Calculated properties

Al(Me-amd)(C2H5) adsorbed on Al/Cu-terminated η2-CuAl(001) (axes b < c < a), Me-amd: N,N'-dimethylacetamidinate | rev-vdW-DF2 | longest Al-N bond length within the adsorbate: 1.97 Å | longest C-N bond length within the adsorbate: 1.55 Å